- rock salt PuTe: HSE calculated band gap E$_g$ 0.00 eV
- W$_2$Ir$_3$RhAl$_2$ (I4mm): r²SCAN calculated band gap E$_g$ 0.00 eV
- RuPtNi$_2$Al$_2$, film, in (110) orientation,, about 8 Å thick, with Ag for the outermost Al: GGA-PBEsol calculated band gap E$_g$ 0.00 eV
- CaAuAs (P6$_3$mc): HISS (remark: doubtful: the k-points may have missed a band edge, or a crossing of bands) calculated band gap E$_g$ 0.17 eV
- BeZnS$_2$, film, in (11$\bar{2}$0) orientation,, about 7 Å thick ({110} on the underlying cubic axes), with O for the outermost S: HSE03 calculated band gap E$_g$ 3.60 eV
- Be$_3$ZnTeS$_3$ (R3m): HSE calculated band gap E$_g$ 2.44 eV
- RhGa$_3$(100) surface (P4$_2$/mnm), 16.2 Å film: HSE calculated band gap E$_g$ 0.00 eV
- NiBi (Cmcm), (100) surface, 9.2 Å film: GGA-PBEsol calculated band gap E$_g$ 0.00 eV; vs lab value: bulk NiBi (B8_1, P63/mmc): band gap = 0 eV (a metal, no gap)